Simulation summary

* a single Cl adatom on monolayer 1T-HfS2: r²SCAN+rVV10 nearest S neighbor distance at the minimum-energy binding site 2.33 angstrom, adatom height at the lowest-energy site, relative to the outermost atom of the clean surface 2.26 angstrom, Bader charge at the lowest-energy site -0.28 e, absolute Hirshfeld spin moment of the adatom at its most stable site 0.43 Bohr magnetons